DFT-PBEsol predicts that a sheet of WReSe3S has a density of states within about 0.4 eV of the Fermi energy of 0.370 states/eV per atom.
N12 gives a neutral missing La atom (V_La) (14-fold site) in La5Si3O in Fmmm, orthorhombic (36-atom cell) a density of states within about 0.4 eV of the Fermi energy of 0.835 states/eV per atom.
DFT-r2SCAN gives Y replacing Zr (Y_Zr) in ZrIr2In intermetallic in P4/mmm, tetragonal (1 in 8) a density of states within about 0.4 eV of the Fermi energy of 0.334 states/eV per atom.
r²SCAN+rVV10 gives Fe replacing Si (Fe_Si) (next to 8 Mo and 2 Si) in pentamolybdenum trisilicide (Mo5Si3) in C2/c, monoclinic (1 in 12) a density of states within about 0.4 eV of the Fermi energy of 0.633 states/eV per atom.
rSCAN predicts that Pb replacing Al (Pb_Al) in purple plague (AuAl2) (1 in 16) has a density of states within about 0.4 eV of the Fermi energy of 0.267 states/eV per atom.
DFT-HSE06 gives Co2NiPt2 intermetallic in Amm2, orthorhombic a density of states within about 0.4 eV of the Fermi energy of 0.389 states/eV per atom, an electron spin polarization in an energy window around EF of -41.27 % and a largest local magnetic moment (spin contribution) of 2.315 μ_B.
DFT-r2SCAN predicts that Cd substituting for Sn in Y3SnC in Pm-3m (1 in 8) has a density of states within about 0.4 eV of the Fermi energy of 0.370 states/eV per atom.
DFT (LDA) predicts that Sc8GeAs5 in I-4, tetragonal has a density of states within about 0.4 eV of the Fermi energy of 0.876 states/eV per atom.
DFT (LDA) gives Mn7Fe intermetallic in Fm-3m, cubic a density of states within about 0.4 eV of the Fermi energy of 1.435 states/eV per atom and a largest local magnetic moment (spin contribution) of 0.000 μ_B.
DFT-r2SCAN gives Sn replacing Pt (Sn_Pt) in L11 PtCu (6.25% Sn) a density of states within about 0.4 eV of the Fermi energy of 0.468 states/eV per atom.
MS0 predicts that a neutral H interstitial (H_i) in YSb4Te7 in P-3m1, trigonal (36-atom cell) has a density of states within about 0.4 eV of the Fermi energy of 0.324 states/eV per atom.
DFT-PBEsol predicts that Re substituting for Al (site 2 of 2) in D022 VAl3 in I4/mmm (1 in 27) has a density of states within about 0.4 eV of the Fermi energy of 0.480 states/eV per atom.
r²SCAN+rVV10 predicts that Ga replacing Al (Ga_Al) in Y3ZnAl2 intermetallic in P4/mmm, tetragonal (1 in 8) has a density of states within about 0.4 eV of the Fermi energy of 0.520 states/eV per atom.
OFR2 predicts that the calcium palladium nickel arsenide Ca2Pd3NiAs4 in P-4m2, tetragonal has a density of states within about 0.4 eV of the Fermi energy of 0.517 states/eV per atom.
r²SCAN+SOC gives a neutral missing Zn atom (V_Zn) in IrRh6Zn intermetallic in P4/mmm, tetragonal (32-atom cell) a density of states within about 0.4 eV of the Fermi energy of 1.086 states/eV per atom.
DFT (LDA) gives LaFeSn3 intermetallic in I4mm, tetragonal a density of states within about 0.4 eV of the Fermi energy of 0.622 states/eV per atom.